First-principles data

## Ti3SiC2 (space group P6_3/mmc), one H atom captured by the C monovacancy, nearest neighbors of H: 6 Ti
r2SCAN results
lowest of the three local vibrational mode energies of H (host atoms fixed): 88 meV
H vibrational energy ħω (middle of three modes, frozen host lattice): 111 meV
highest of the three localised-mode energies of hydrogen (frozen host): 111 meV